Calculated properties

r²SCAN molecular dynamics gives one impact of a neutral 15 eV He atom on clean W(100) surface (target at 0 K, bombarded at normal incidence, line of incidence 1.81 and 1.89 Å from two W atoms in the top surface plane, depth zero at the highest host atom, negative on the vacuum side) (remark: one trajectory, not a mean) a projectile kinetic energy at 301.3 fs of 0.22 eV.
r²SCAN molecular dynamics gives one impact of a neutral 6.8 eV Xe atom on bare Pt(111) (incident at 45° from the normal, on a line that passes 1.61 Å from Pt at the top and 1.20 Å from Pt at the top, slab at 0 K, depths below the host's highest atom, negative above it) (remark: one trajectory, not a mean) a projectile kinetic energy at 108.4 fs of 4.73 eV, a projectile kinetic energy at 133.7 fs of 4.16 eV, a projectile kinetic energy at 187.5 fs of 4.07 eV, a projectile kinetic energy at 239.9 fs of 4.35 eV, a projectile kinetic energy at 316.7 fs of 4.35 eV and a projectile kinetic energy at 368.3 fs of 4.30 eV.